rutile TiO2; SCAN+rVV10; computed minimum direct band gap: 2.218 eV; vs experiment: smallest direct gap = 3.2 eV (rutile)
Ag2SrTe2 in P-3m1, No. 164, in the unit cell of CaAg2Te2; r2SCANh; computed minimum direct band gap: 2.016 eV
Na2AgF3 in Immm; DD-r2SCANH; computed minimum direct band gap: 7.034 eV
Hf2SrRa2O7 in I4/mmm, No. 139, in the unit cell of Ba2SrHf2O7; HISS+SOC; computed minimum direct band gap: 5.707 eV
Cs3K2AgSb2 in R-3m, -1.5% biaxial strain in the (0001) plane; TPSSh; computed minimum direct band gap: 1.982 eV; energy difference ΔE with respect to the unstrained lattice: 2.353 meV atom⁻¹; mean in-plane stress σ∥ (positive = tensile): -0.564 GPa
rhombohedral TiBaO3 in R3m, No. 160, at a pressure of 16 GPa; hybrid DFT (HSE06); computed minimum direct band gap: 3.439 eV; vs experiment: TiBaO3 (tetragonal, P4mm) at ambient pressure: smallest direct gap = 3.05 eV (single crystal, 298 K, from k^2 extrapolation, optical absorption edge)
Al3PAsSb in C2221; DD-RSH-CAM; computed minimum direct band gap: 1.823 eV
ordered Mg0.25Zn0.75Se0.5Te0.5 in P3m1, No. 156; evGW@r2SCAN; computed minimum direct band gap: 2.293 eV